otherwise clean Si(001)-2×1, reaction NH2* → NH* + H* (decomposition of an adsorbed fragment; the group's H moves to a surface Si atom that is two bonds from its site, and its N atom bonds to a surface Si atom that is bonded to its site) at the two atoms of one dimer (Si-NH2 and Si-H), 2.36 nm² cell; rev-vdW-DF2//r²SCAN+rVV10 (remark: not checked against measurements); ΔE_rxn 0.71 eV; best-site reaction energy to the product, among the sites sampled -0.10 eV
the gas-phase insertion NiCl2 + SiHCl → Ni(SiHCl2)Cl; ωB97X-D3(BJ) (remark: an atom bridges the metal and another atom in the product); d(Ni–Cl) of the broken bond in the product 3.59 Å; MBO of the broken Ni–Cl bond in the product 0.03; Ni–Si internuclear separation for the product's new bond 2.07 Å; Mayer bond order (MBO) of the newly formed Ni–Si bond in the product 1.06; Si–Cl internuclear separation for the product's new bond 2.02 Å; Mayer bond order (MBO) of the newly formed Si–Cl bond in the product 1.23
Si-N bond scission by aqueous HF in SiF3-N(SiH3)2 (a model cluster for Si3N4), 4 additional explicit water molecules, 1 M etchant, associative mechanism; ωB97M-V/C-PCM//B3LYP-D4 (remark: this method missed its lab check; rough, as its top isn't a saddle; ωB97M-V's Si-N barriers are far below those from measured etch rates); largest free energy barrier at 25 °C measured from the reactants or any preceding minimum 42.5 kJ/mol; decadic logarithm of the Eyring–Polanyi rate per bond in s⁻¹ at 25 °C with etchant at 1 mol dm⁻³ 5.3
gaseous SiH2(OH)2, name: dihydroxysilane; binary-encounter-Bethe (BEB) theory on G0W0 levels//ωB97X-D3(BJ) (remark: not checked against measurements); total electron impact ionisation cross-section at 15 eV 0.557 Å²; total electron impact ionisation cross-section at 20 eV 2.10 Å²; total electron impact ionisation cross-section at 30 eV 4.55 Å²; total electron impact ionisation cross-section at 50 eV 6.75 Å²; total electron impact ionisation cross-section at 70 eV 7.38 Å²; total electron impact ionisation cross-section at 100 eV 7.38 Å²